Simulation summary

[PBEsol on HSE06 geometries] wurtzite GaN in P63mc, interstitial Au, charge +2, spin 1/2, about Cs symmetry, nucleus: Ga with 4 N at 1.95 to 1.98 Å, 2.75 Å from the atom with the most spin (remark: the sign means little, as η is near 1): quadrupole coupling eQVzz/h of ⁶⁹Ga = 8.70 MHz